ordered GaAs0.5Sb0.5 in R-3m was studied in PET-OMAD-S (machine-learned potential), where its elastic stiffness coefficient c44 equals 31.74 GPa, its polycrystalline Poisson's ratio ν (Hill average) equals 0.345, its longitudinal sound speed in the polycrystalline material equals 3.775 km/s, its transverse acoustic velocity v_T in polycrystalline form equals 1.835 km/s and its Debye temperature from elastic constants equals 222.9 K.
Ca3NP in P63/mmc was studied in HSE06, where its theoretical bandgap energy equals 1.4 eV.
Hf2SnSTe5 in Cm was studied in rev-vdW-DF2 (remark: doubtful: it includes the strain energy of another functional's geometry), where its formation energy from the elements equals -0.7 eV/atom.
Within PET-OMat-S (machine-learned potential), TiGaSb in P4/nmm is found to have an incompressibility of 86 GPa.